DFT results

3C-silicon carbide, sodium-on-carbon substitution, charge +2, 1 unpaired electron, Na relaxed off the site, no free-carrier scattering, 1e20 defects/cm³
functional: r2SCAN + T-matrix and Boltzmann transport
remark: this method missed its lab check on dopants that give free carriers; leaves out scattering by the defect's spin or reorientation; rough, as an atom is too loosely held to be harmonic
lattice thermal conductivity at 300 K (with only the defect's mass change): 462 W/(m K)

bixbyite indium(III) oxide [Ia3̄, no. 206], nickel interstitial defect, charge +2, 2 unpaired electrons, no free-carrier scattering
functional: PBEsol (partly with r2SCAN force constants) + T-matrix and Boltzmann transport
remark: the same calculation in r2SCAN missed its lab check on dopants that give free carriers; the defect's scattering is probably a little low; leaves out scattering by the defect's spin or reorientation
lattice thermal conductivity at 300 K (1e17 defects/cm³): 12.8 W/(m K)
lattice thermal conductivity at 300 K (1e18 defects/cm³): 12.8 W/(m K)
lattice thermal conductivity at 300 K (1e19 defects/cm³): 12.5 W/(m K)
lattice thermal conductivity at 300 K (1e20 defects/cm³): 10.5 W/(m K)
lattice thermal conductivity at 300 K (1e21 defects/cm³): 6.29 W/(m K)

ZnInGaO4 [R3m], P on O's site, ordered model, (3 Ga + 1 Zn)-coordinated O site, charge -1, no free-carrier scattering, 1e20 defects/cm³
functional: PBEsol (partly with r2SCAN force constants) + T-matrix and Boltzmann transport
remark: the same calculation in r2SCAN missed its lab check on dopants that give free carriers; the defect's scattering is probably a little low; the real, disordered material conducts heat much less well
lattice thermal conductivity at 300 K (along c): 12.6 W/(m K)

ZnTe [F-43m], vacancy on Zn's site, charge -2, no free-carrier scattering
functional: HSE06 (partly with r2SCAN force constants) + T-matrix and Boltzmann transport
remark: the same calculation in r2SCAN missed its lab check on dopants that give free carriers; the defect's scattering is probably a little low; a lower structure may have been missed; this charge state may not be the stable one
lattice thermal conductivity at 300 K (1e17 defects/cm³): 17.9 W/(m K)
lattice thermal conductivity at 300 K (1e18 defects/cm³): 17.7 W/(m K)
lattice thermal conductivity at 300 K (1e19 defects/cm³): 15.6 W/(m K)
lattice thermal conductivity at 300 K (1e20 defects/cm³): 8.95 W/(m K)
lattice thermal conductivity at 300 K (1e21 defects/cm³): 3.07 W/(m K)